Computed values

| formula | system | functional | result |
|---|---|---|---|
| gaseous PCl2(NiPr2) | - | PBE0-D3(BJ) | P-Cl distance (centre to ligand) 2.090 Å; P-N distance (centre to ligand) 1.647 Å; intrinsic atomic orbital charge on the central P 0.79 e; Bader charge on the central P 1.80 e |
| gaseous PCl | - | PBE0-D3(BJ) | P-Cl distance (centre to ligand) 2.015 Å; intrinsic atomic orbital charge on the central P 0.17 e; Bader charge on the central P 0.58 e |
| gaseous PCl2Br | - | PBE0-D3(BJ) | P-Cl distance (centre to ligand) 2.048 Å; P-Br distance (centre to ligand) 2.221 Å; intrinsic atomic orbital charge on the central P 0.64 e; Bader charge on the central P 1.44 e |
| gaseous PCl2(OtBu) | name: (tert-butoxy)dichlorophosphine | ωB97X-D3(BJ) | P-Cl distance (center to ligand) 2.081 Å; P-O distance 1.576 Å; Cl-P-Cl angle 98 degrees; Cl-P-O angle 104 degrees |